Computed values

When neutral O<sub>i</sub> in SrAl<sub>2</sub>S<sub>4</sub> [#66] (vs. pure elements, 28 atoms/cell) is calculated with GGA-PBEsol, the defect formation energy is -1.1 eV.